* Ga$_4$BiSb$_3$S$_8$ (R$\bar{3}$m): GGA-PBEsol ΔH$_{mix}$ relative to GaBiS$_2$ (R$\bar{3}$m) and GaSbS$_2$ (R$\bar{3}$m) 1.644 meV atom⁻¹